## SrLaAgTeSe$_2$ (Cmcm, no. 63)
r²SCAN+rVV10 shifted to the HSE06 gap results
calculated onset above band gap: 0.62 eV
onset of direct absorption at 10 per μm: 3.19 eV
direct absorption at 589 nm: 0.074 per μm
efficiency of an ideal solar cell 0.5 μm thick by direct absorption: 10.9 %

## GaAsS4 (P21/c, No. 14)
r²SCAN+rVV10 results
field gradient Vzz (Ga): 3.09 ×10²¹ V/m²
field gradient's asymmetry (Ga): 0.45
quadrupole coupling size (Ga): 12.8 MHz
highest NQR line (Ga): 6.60 MHz
field gradient Vzz (As): 0.94 ×10²¹ V/m²
field gradient's asymmetry (As): 0.49

## LiNbO3-type FeScO$_3$
r²SCAN+U shifted to the HSE06 gap results
refractive index at 589 nm (across c): 2.27
refractive index at 589 nm (along c): 2.20

## ScFeZn$_4$ (F$\bar{4}$3m, no. 216)
r2SCAN meta-GGA results
states at the Fermi level per eV per atom of its element (Sc 3d): 0.58
states at the Fermi level per eV per atom of its element (Fe 3d): 1.24
states at the Fermi level per eV per atom of its element (Zn 3d): 0.009

## LiCaYS$_3$ (C2/m, no. 12)
r2SCAN meta-GGA results
electron density of states mass: 0.49 m_e
effective density of conduction states at 300 K: 8.5e+18 per cm³
distance to the next conduction band: 0.86 eV
hole mass: 1.1 m_e
hole density of states mass: 2.4 m_e
effective density of valence states at 300 K: 9.2e+19 per cm³

## NaCa$_2$InCl$_8$ (P2/m, no. 10)
r²SCAN+rVV10 shifted to the HSE06 gap results
onset of direct absorption at 1 per μm: 4.88 eV
calculated onset above band gap: 0.12 eV
onset of direct absorption at 10 per μm: 5.40 eV
direct absorption at 589 nm: 0.00 per μm
efficiency of an ideal solar cell 0.5 μm thick by direct absorption: 0.0 %

## Zr$_2$MnSi$_2$ (C2/m, no. 12)
r2SCAN meta-GGA results
remark: metallic, and in good metals electrons carry most of the heat
bulk over shear modulus: 1.42
longitudinal sound speed: 6.70 km/s
transverse sound speed: 4.04 km/s
mean sound speed: 4.46 km/s
Debye temperature: 519 K
minimum lattice thermal conductivity: 1.3 W/(m K)

## Cu9O2(SeO3)4Cl6 (C2/m)
r2SCAN meta-GGA results
mean electron effective mass: 2.30 electron masses

## HfNbGe (I4/mmm, no. 139)
r2SCAN meta-GGA results
electrons per atom (filled shells, Ge 4p): 3.0
band centre from the Fermi level (filled shells, Ge 4p): -3.18 eV

## Ca3Pd4Ga7 (C2/m)
r2SCAN meta-GGA results
absorption of a small sphere in water (400 to 700 nm): 19 μm²/μm³
absorption of a small sphere in water (700 to 1350 nm): 4.2 μm²/μm³

## K2Zn2BiAs (P-6m2)
r²SCAN+rVV10 results
absorption of a small sphere in water (400 to 700 nm): 7.3 μm²/μm³
absorption of a small sphere in water (700 to 1350 nm): 2.3 μm²/μm³

## CaYPdAg (F$\bar{4}$3m, no. 216)
r2SCAN meta-GGA results
reflectance (450 nm): 33 %
reflectance (550 nm): 55 %
reflectance (633 nm): 62 %
reflectance (650 nm): 63 %

## C$_{26}$H$_{14}$Cl$_2$N$_2$O$_4$ (P$\bar{1}$, no. 2)
r²SCAN+rVV10 results
elastic constant (C44): 16.1 GPa
elastic constant (C55): 5.8 GPa
elastic constant (C66): 5.0 GPa
elastic constant (C14): -0.8 GPa
elastic constant (C15): -1.3 GPa
elastic constant (C16): 1.6 GPa

## W2Rh3Pt3 (Pm)
r2SCAN meta-GGA results
interband ε2 (0.5 eV): 83
interband ε2 (0.75 eV): 52
interband ε2 (1 eV): 44
interband ε2 (1.25 eV): 37
interband ε2 (1.5 eV): 39
interband ε2 (2 eV): 38

## KLaSe2 (R-3m)
r²SCAN+rVV10 results
band centre from the valence band top (filled shells, Se 4p): -1.04 eV

## ZnIn$_3$AsSe$_4$ (P1, no. 1)
r²SCAN+rVV10 shifted to the HSE06 gap results
refractive index at long wavelengths: 2.73
electronic permittivity: 7.46
refractive index at 589 nm: 3.07
birefringence at long wavelengths: 0.044
birefringence at 589 nm: 0.059
onset of direct absorption at 1 per μm: 1.74 eV